DFT results

[transition-state theory on rev-vdW-DF2//r2SCAN+rVV10] amorphous Al2O3 with 7.2 OH per nm², FC6H4NH2 adsorbed, 1.11 nm² cell, gas at 10 Pa (remark: not checked against measurements; one patch of a glass that a learned potential made; the slab has a lower form): log₁₀ of the equilibrium fractional surface coverage of the undissociated molecule at 250 °C, reactions excluded = -2.8
[LAK on r2SCAN geometries] amorphous InGaZnO4 with a low mass density of 5.24 g cm⁻³, O atom (bonded to 2 Ga and 2 Zn; to 1 Ga and 3 Zn without the defect; 2.21 Å from the defect) at an O vacancy (charge +2; the missing O was bonded to 1 In, 1 Ga and 1 Zn; nearest metals In at 1.8 Å, Zn at 2.1 Å, Ga at 2.5 Å, Zn at 2.8 Å and Zn at 3.1 Å) (remark: such values missed their lab check; a learned potential made the glass; includes a lasting rearrangement of the glass): nuclear quadrupole coupling constant C_Q of ¹⁷O = 3.19 MHz
[r2SCAN+rVV10] a-SiO2 (4.1 OH/nm²), reaction O-H* + Ru(EtCp)2 → O-Ru(EtCp)* + EtCpH (Ru(EtCp)2 = bis(ethylcyclopentadienyl)ruthenium) at a full inhibitor layer of tris(dimethylamino)(methyl)silane (bound by SiMe(NMe2)3 + H* → SiC5H15N2* + C2H7N; 1.4 per nm²), less one molecule per cell,, surface cell area 1.45 nm² (remark: one patch of a glass that a learned potential made; the slab has a lower form): d(H–C) of the reacting pair at the TS = 1.43 Å, d(Ru–O) of the reacting pair at the TS = 2.25 Å, d(O–H) of the reacting pair at the TS = 1.18 Å, rTS(Ru–C), shortest of 5 reacting contacts = 2.25 Å, reacting ruthenium–carbon distance at the transition state, longest of 5 = 2.97 Å
[r2SCAN on r2SCAN+rVV10 geometries] adsorbate-free Mo(110), S atom (bonded to 4 Mo of the surface) of reacted SOCl2 (split into S (on Mo), O (on Mo) and 2 × Cl (on Mo)), at a coverage of 0.89/nm² (remark: other products may be lower): Q_Bader of S (ground state) = -0.87 e, Bader atomic charge q(S) in the core-hole final state, hole charge counted = -0.66 e, core-hole-induced increase in the adsorbate's Bader electron count (overestimates CT) = 0.81
[transition-state theory with Eckart tunneling on PBE0-D3(BJ)//ωB97X-D3(BJ)] Al(CH3)2Cl + SiH2Cl2 → Al(CH3)Cl2 + SiH2ClCH3 (gas-phase ligand exchange) (remark: not checked against measurements): log₁₀ of the second-order rate constant (cm³ molecule⁻¹ s⁻¹) in the infinite-pressure limit at 100 °C = -24.9, log₁₀ of the second-order rate constant (cm³ molecule⁻¹ s⁻¹) in the infinite-pressure limit at 200 °C = -22.9, log₁₀ of the second-order rate constant (cm³ molecule⁻¹ s⁻¹) in the infinite-pressure limit at 300 °C = -21.5, log₁₀ of the second-order rate constant (cm³ molecule⁻¹ s⁻¹) in the infinite-pressure limit at 400 °C = -20.5
[transition-state theory on ωB97M(2)//PBE0-D3(BJ)] gas-phase reaction MoF4 + NH3 → MoF3(NH2) + HF (remark: not checked against measurements; the saddle lies below the separated products; the barrier from the reactants' complex may be much higher): log10(k′/s⁻¹), with k′ the pseudo-first-order rate constant at 100 Pa co-reactant and 200 °C = 0.6, log10(k′/s⁻¹), with k′ the pseudo-first-order rate constant at 100 Pa co-reactant and 300 °C = 1.1, log10(k′/s⁻¹), with k′ the pseudo-first-order rate constant at 100 Pa co-reactant and 400 °C = 1.4
[HISS] baddeleyite-type hafnia, copper interstitial, net spin moment: 1 μB for charge 0, 0 μB for charge -1 (remark: one charge is never the lowest (negative U); the host also self-traps holes; such values missed their lab check): classical (Franck-Condon) emission energy for radiative hole capture at charge -1 = 4.40 eV, vertical hole photoionization energy of the defect in charge state 0 = 6.49 eV
[r2SCAN+rVV10] F2 at the β-Si3N4(0001) surface with F and NH densities of 6.0 and 6.0 per nm², molecular adsorption, coverage 0.67 nm⁻² (remark: at best metastable, as a reacted form is lower in r2SCAN+rVV10): q_ads (Bader, net) = -0.01 e, ΔE_vac on adsorption = -0.02 eV
[optB88-vdW//rev-vdW-DF2] AlCl adsorbed on Rh(111) (remark: the same calculation in rev-vdW-DF2 missed its lab check): adsorption energy (negative values indicate binding) = -3.29 eV, formation energy with Al(s), HCl(g) and H2(g) as reference states = -3.09 eV
[DFT-PBEsol] scandium rhodium carbide (Sc3RhC4) (Immm), r2SCAN-relaxed structure, a < b < c (remark: the lattice has imaginary phonons at 295 K in one or more functionals): ρλ along the a axis at constant λ = 13.1 ×10⁻¹⁶ Ω m², b-axis ρ₀λ figure of merit in the constant-mean-free-path approximation = 11.3 ×10⁻¹⁶ Ω m², ρ₀λ product along c (constant mean free path approximation) = 79.6 ×10⁻¹⁶ Ω m², product of bulk resistivity and electron mean free path ρ0λ (constant λ, conductivity averaged over directions) = 16.9 ×10⁻¹⁶ Ω m²
[r2SCAN+rVV10//rev-vdW-DF2] reaction Ru(Me-amd)* → Ru* + Me-amd* on Ru(0001), Me-amd: N,N'-dimethylacetamidinate (remark: this method puts whole depositions too far uphill): ΔE of reaction with adsorbates at infinite separation = -0.22 eV
[rev-vdW-DF2//r2SCAN+rVV10] clean copper (111) surface, reaction MoO2Cl2 → MoO2Cl* + Cl* at a full inhibitor layer of 3-hexyne (bound by hexyne → C6H9* + ½ H2; 2.7 per nm²), less one molecule per cell,, surface cell area 1.48 nm² (remark: not checked against measurements; from a constrained structure, not a true saddle; the inhibitors move aside, over an unknown barrier): transition-state energy relative to the separated reactants = -1.34 eV, shift of the transition-state energy by the inhibitor, inhibited less uninhibited surface, each at its best site = -0.59 eV
[DD-PBE0 on HSE06 geometries] diamond cubic Si (Fd-3m), Al on Si's site next to interstitial C, charge 0, spin 1/2, about C2v symmetry, nucleus: Si with 3 Si at 2.33 to 2.34 Å and 1 Al at 2.35 Å, 3.51 Å from the atom with the most spin, mean of 2 alike: spin density integrated over the atom's Voronoi cell = 0.038 electrons
[r2SCAN-D4//ωB97X-D3(BJ)] gaseous SiH, name: silylidyne radical (remark: not checked against measurements): VIE = 8.20 eV, vertical electron affinity (VEA) = 1.45 eV, VDE (anion) = 1.45 eV
[transition-state theory on rev-vdW-DF2//r2SCAN+rVV10] clean tungsten (110) surface, (cyclopentadienyl)trimethoxohafnium adsorbed on a full inhibitor layer of bis(dimethylamino)dimethylsilane (bound by SiMe2(NMe2)2 → SiC4H12N* + C2H6N*; 1.3 per nm²), less one molecule per cell,, surface cell area 1.48 nm² (remark: not checked against measurements; with estimated vibrations): Arrhenius activation energy for molecular desorption (250 °C) = 2.45 eV, log10[k_des,mol (s⁻¹)] at 150 °C = -4.8, log10[k_des,mol (s⁻¹)] at 250 °C = 0.8, log10[k_des,mol (s⁻¹)] at 350 °C = 4.5
[scalar-relativistic PBE0] H–Re pair (neutral atoms, isolated), most stable electronic state found, E = 0 for the dissociated atoms (remark: not checked against measurements; lacks spin-orbit coupling, which matters here): interaction energy ΔE_int at 1 Å = 7.463 eV, interaction energy ΔE_int at 1.1 Å = 3.377 eV, interaction energy ΔE_int at 1.2 Å = 0.822 eV, interaction energy ΔE_int at 1.3 Å = -0.732 eV, interaction energy ΔE_int at 1.4 Å = -1.623 eV
[hybrid DFT (HSE06)] wurtzite AlN (P63mc), Si on N's site, in its lowest form at each charge (remark: not checked against measurements): defect level E(0/-1) − Ev, hydrostatic strain with ΔV/V₀ = -1.5% = 2.941 eV, defect level E(0/-1) − Ev, hydrostatic strain with ΔV/V₀ = +1.5% = 2.874 eV, ε(0/-1) − E_VBM at -2% biaxial (001) strain = 3.271 eV, ε(0/-1) − E_VBM at +2% biaxial (001) strain = 2.733 eV, CTL (0/-1) from the valence band edge at -1% strain, [100] uniaxial loading, most favourable orientation = 3.027 eV, CTL (0/-1) from the valence band edge at +1% strain, [100] uniaxial loading, most favourable orientation = 2.882 eV
[DFT (r2SCAN)] molybdenum disilicide (MoSi2) (I4/mmm), C11b structure, [100] tension at a constant hydrostatic pressure of 4 GPa, other stress components relaxed, stress and strain relative to the hydrostatic state: lateral strain normal to both the tensile axis and [010] at 1% elongation = -0.1 %, lateral strain normal to both the tensile axis and [010] at 2.5% elongation = -0.3 %, lateral strain normal to both the tensile axis and [010] at 5% elongation = -0.6 %, lateral strain normal to both the tensile axis and [010] at 7.5% elongation = -0.9 %, lateral strain normal to both the tensile axis and [010] at 10% elongation = -1.2 %, lateral strain normal to both the tensile axis and [010] at 12.5% elongation = -1.4 %
[PBE0-D3(BJ)] gas-phase reaction GaMe3(PH3) → GaMe3 + PH3: R(Ga-P_LG) in the reactant, LG = leaving group = 2.641 Å, summed Wiberg-Mayer bond order to the departing ligand = 0.45, inverse compliance constant of the breaking bond = 28 N/m, atoms-in-molecules (AIM) charge on the leaving ligand in the reactant = 0.10 e, vertical bond dissociation energy, electronic energy only = 50 kJ/mol
[r2SCAN with HSE06 band edges] ZrO2 (Pca21), interstitial Ar, with the pure elements as reservoirs (remark: a lower state may be missing; not checked against measurements): formation energy for EF in the middle of the band gap = 6.87 eV, ground-state defect charge for EF − EV = Eg/2 = 0.00 e
[scalar-relativistic CCSD(T)] an isolated pair of neutral Al and Te atoms, lowest electronic state found, head-on collision, by centre-of-mass energy (remark: not checked against measurements; less sure, as one determinant describes the pair poorly): closest-approach distance at 1000 eV = 0.545 Å
[ωB97M-V//ωB97X-D3(BJ)] gaseous Rh(thd)(CO), name: carbonyl(2,2,6,6-tetramethyl-3,5-heptanedionato)rhodium (remark: not checked against measurements): VIE = 7.54 eV, adiabatic ionisation potential (AIP) = 7.32 eV, vertical electron affinity (VEA) = 0.95 eV, EA_adiab = 1.52 eV